Computed values

Within strained cells' stresses (r2SCAN), Zn2Ga3RhO8 in R-3m, rhombohedral (temperature: 300, bands: hse06, carriers: electrons, doping: 19) is found to have a longitudinal elastic stiffness given to AMSET of 307 GPa.

AuInSiTe4 in P222 was studied in strained cells' stresses (r2SCAN), where its longitudinal elastic stiffness given to AMSET equals 55 GPa.

Within strained cells' stresses (r2SCAN), Na6LaSb3 in R-3m, rhombohedral (temperature: 900, bands: hse06, carriers: electrons, doping: 19) is found to have a longitudinal elastic stiffness given to AMSET of 57 GPa.

Cu2CdO4 in I4_1/a, tetragonal (temperature: 900, bands: hse06, carriers: electrons, doping: 19) was studied in strained cells' stresses (r2SCAN), where its longitudinal elastic stiffness given to AMSET equals 224 GPa.